Computed values

## cubic indium oxide, Si_In–Oᵢ pair, charge -1, on the In site with 6 O at 2.13 to 2.23 Å, atom: O with 1 Si at 1.63 Å and 3 In at 2.15 to 2.37 Å, part of the defect
PBEsol ΔSCF on r2SCAN geometries results
remark: such values missed their lab check
binding-energy shift of the O 1s photoemission peak from its position in the defect-free material: -0.07 eV

## amorphous In-Ga-Zn oxide (In:Ga:Zn = 1:3:6), O atom (bonded to 1 In and 2 Zn; 2.76 Å from the defect) at an O vacancy holding one H (charge -1; as H on metal; the missing O was bonded to 1 In, 2 Ga and 1 Zn; nearest metals Ga at 1.7 Å, Ga at 1.7 Å, Zn at 1.9 Å, In at 2.6 Å and Ga at 3.2 Å)
HSE06 on r2SCAN geometries results
remark: such values missed their lab check; a learned potential made the glass; metals trap two of the electrons, and in HSE06 such forms are almost never as stable as charge +1
¹⁷O NMR quadrupolar coupling parameter C_Q: 5.69 MHz

## amorphous InGaZnO4 of low density (5.53 g/cm³), O atom (neighbours Ga at 1.81 Å (which has 4 O), Zn at 1.97 Å (4 O), In at 2.15 Å (5 O); 2.81 Å from the defect) at an O vacancy (charge +1; the missing O was bonded to 2 In and 1 Ga; nearest metals Ga at 1.3 Å, In at 1.9 Å, In at 2.7 Å, Ga at 3.3 Å and Zn at 3.6 Å)
LAK on r2SCAN geometries results
remark: not checked against measurements; a learned potential made the glass; this form is never the stable one in HSE06
¹⁷O Fermi contact term: -28.1 MHz
smallest-magnitude principal value of the ¹⁷O hyperfine tensor: -18.3 MHz
¹⁷O hyperfine tensor eigenvalue of second-largest magnitude: -18.7 MHz
oxygen-17 principal hyperfine parameter A of largest magnitude: -47.3 MHz

## bare RuAl(110), C atom (in C2H5; bonded to 3 H and C, and to Ru of the surface) of reacted ZnEt2 (split into C2H5Zn (on Ru) and C2H5 (on Ru)), coverage 1.00 per nm²
r2SCAN+rVV10 results
remark: other products may be lower
smallest bonded C–H distance: 1.09 Å
length of the longest carbon–hydrogen bond: 1.19 Å
r(C-C): 1.50 Å
length of the C-Ru bond to the substrate: 2.36 Å
height above the topmost non-hydrogen atom of the adsorbate-free surface: 2.5 Å